Computed values

A Sn substitutional on Ge (Sn_Ge) in CdRb2Ge in Cmcm (1 in every 8 substituted) was studied in PET-OMat-S (machine-learned potential), where its substitution energy E_sub equals -0.30 eV.

Fe3Si4(010) surface in C2/m (7.2 Å slab) was studied in HISS, where its theoretical E_gap equals 0.00 eV.

Within r²SCAN+D3(BJ)-ATM, a neutral Pd vacancy (site 5 of 5) in TiPd12Sn3 in P4/mmm (32-atom cell) is found to have a DOS near EF (about ±0.4 eV) of 0.303 states/eV per atom.

NbTi2CN2(100) surface in I4mm (6.1 Å slab) was studied in r²SCAN+D3(BJ)-ATM, where its surface energy γ equals 3.33 J m⁻².

An Ag substitutional on Pb (Ag_Pb) (site 2 of 3) in TiPb3O5 in P2_1 (8.33% Ag doping) was studied in DD-r²SCANH (remark: doubtful), where its theoretical largest gap near EF equals 2.136 eV.

Within PET-OMat-S (machine-learned potential), a S substitutional on Te (S_Te) in V2Te in P4/nmm (1 in every 8 substituted) (remark: doubtful: it includes the strain energy of another functional's geometry) is found to have a substitution energy E_sub of -1.52 eV.

The (10-10) surface of Ag2V3S6Te in P-62m (9.4 Å film) was studied in SG4, where its DOS near EF (about ±0.2 eV) equals 0.441 states/eV per atom.

The (010) surface of LiO3 in Imm2 (7.5 Å film) was studied in r2SCAN meta-GGA, where its DOS near EF (about ±0.2 eV) equals 0.196 states/eV per atom.

A C substitutional on B (C_B) in Mn2LaBSi2 in P4/mmm (1 in every 4 substituted) was studied in DFT-LDA, where its DOS near EF (about ±0.4 eV) equals 0.644 states/eV per atom, its spin polarization ratio near the Fermi energy equals -17.12 %, its net μ_spin per cell equals 5.585 Bohr magnetons and its maximum local spin moment equals 0.987 Bohr magnetons.

Within HISS, SnFe2U2 in P4/mbm is found to have a DOS near EF (about ±0.2 eV) of 0.303 states/eV per atom.

Within PBEsol+D3(BJ), Cd substituting for Ga in NaGaGeO4 in I-4 (1 in 5) is found to have a net μ_spin per cell of 1 Bohr magnetons and a maximum local spin moment of 0.212 Bohr magnetons.

PdRb2F6(111) surface in Fm-3m (4.9 Å slab) was studied in HSE06 hybrid DFT, where its average nearest-neighbor distance ⟨dNN⟩ equals 2.139 Å, its geometric slab thickness excluding atomic radii equals 2.260 Å and its closest atom–atom distance equals 1.905 Å.

Within PBEsol+DMFT, CrPS4 in C2/m is found to have a highest long-lived on-site d-electron moment in the paramagnetic (PM) phase of 3.095 Bohr magnetons and a largest unscreened (instantaneous) d-shell local moment of 3.304 Bohr magnetons.

Te substituting for Br in Sr2H2BrI in P4mm (1 in 4) was studied in HSE06 hybrid DFT, where its unit-cell edge length a equals 4.273 Å, its lattice constant c equals 8.295 Å, its average distance from the dopant site to its 8 nearest neighbors equals 3.314 Å and its volume change per atom equals 2.295 %.

Within HSEsol, ZnCa(11-20) surface in R-3m (10.9 Å slab) is found to have a DOS near EF (about ±0.2 eV) of 0.801 states/eV per atom.

Within r²SCAN+D3(BJ)-ATM+SOC, a neutral vacant Ti site (Va_Ti) (site 3 of 3) in WTiCN in P3 (36-atom simulation cell, with respect to the elemental phases) (remark: doubtful: it includes the strain energy of another functional's geometry) is found to have a defect formation enthalpy ΔHf of 7.20 eV.

Zn3CdMgTe5(100) surface in Imm2 (8.8 Å slab) was studied in HSE06 hybrid DFT, where its theoretical direct band gap equals 2.572 eV.

Substitutional Re on the Sn site in fluorite-type PtSn₂ in Fm-3m (1 in 16) was studied in r2SCAN meta-GGA, where its unit-cell edge length a equals 6.446 Å, its average distance from the dopant site to its 4 nearest neighbors equals 2.706 Å and its volume change per atom equals -1.601 %.

Within optB88-vdW, ZrHf2N2 in R3m is found to have a DOS near EF (about ±0.4 eV) of 0.611 states/eV per atom.

Within r²SCAN+SOC, AgYCa2(110) surface in P4mm (10.3 Å slab) is found to have a work function of 2.92 eV.

A neutral vacant Ge site (Va_Ge) in FeMn5Ge3 in P6_3/mcm (36-atom supercell) was studied in DFT (PBEsol), where its DOS near EF (about ±0.4 eV) equals 0.927 states/eV per atom, its spin polarization ratio near the Fermi energy equals 3.43 %, its net μ_spin per cell equals 45.29 Bohr magnetons and its maximum local spin moment equals 2.325 Bohr magnetons.

Sc5RhAg4 in P4/mmm was studied in vdW-DF3-opt1 (remark: doubtful), where its DOS near EF (about ±0.2 eV) equals 0.842 states/eV per atom.

Within HSE06 hybrid DFT, 1T-CrTe2 in P-3m1 is found to have a maximum local spin moment of 3.198 Bohr magnetons.

Within optPBE-vdW, the (010) surface of PtPdTe2Se2 in Pc (19.6 Å film) (remark: doubtful: it includes the strain energy of another functional's geometry) is found to have a surface energy γ of 0.36 J m⁻².